DFT results

## MgGa2GeN4 (Pmn2_1)
G0W0@r2SCAN, before the exciton results
calculated band gap by G0W0, before the exciton: 3.99 eV